Calculated properties

| crystal | case | method | remark | result |
|---|---|---|---|---|
| amorphous SiO<sub>2</sub> after drying, with 1.4 free OH/nm² and exposed, strained Si centers | C atom (bonded to H, 2 C and Ru; one of 5 alike) of intact adsorbed (2,4-dimethylpentadienyl)(ethylcyclopentadienyl)ruthenium, surface coverage 0.69 nm⁻² | PBEsol ΔSCF on r²SCAN+rVV10 geometries | its lab check passed, but had no case like this; one small patch, and a learned potential made the glass; the surface is metastable, as it has a lower form | core-level C 1s binding energy (from the vacuum level of the adsorbate-free surface, calibrated to one measured line) 291.85 eV |
| hydroxylated monoclinic HfO2(-111), with 2.3 terminal OH and 2.3 bridging OH per nm² | C atom (in C6H6N; bonded to H and 2 C; one of 5 alike) of the adsorbed product of the step OH* + aniline → NHPh* + H2O, coverage 0.76 per nm² | HSE06 ΔSCF on r²SCAN+rVV10 geometries | its lab check passed, but had no case like this; the product may have lower forms | core-level C 1s binding energy (from the vacuum level of the adsorbate-free surface, calibrated to one measured line) 289.29 eV |
| bare Ru(0001) slab | C atom (bonded to 2 H and 2 C; one of 2 alike) of intact adsorbed tricarbonyl(1,3-cyclohexadiene)ruthenium, surface coverage 0.99 nm⁻² | PBEsol ΔSCF on r²SCAN+rVV10 geometries | its lab check passed, but had no case like this; at best metastable, as a reacted form is lower; a charge-transfer final state, so the main line may lie higher | core-level C 1s binding energy (from the Fermi level, calibrated to one measured line) 284.73 eV |
| bare Mo(110) slab | C atom (bonded to 3 H and C; one of 3 alike) of intact adsorbed (2,4-dimethylpentadienyl)(ethylcyclopentadienyl)ruthenium, surface coverage 0.89 nm⁻² | PBEsol ΔSCF on r²SCAN+rVV10 geometries | its lab check passed, but had no case like this; partly dissociated, with a bond stretched by over 18%; the hole is probably overscreened in this small cell; a charge-transfer final state, so the main line may lie higher | core-level C 1s binding energy (from the Fermi level, calibrated to one measured line) 285.85 eV |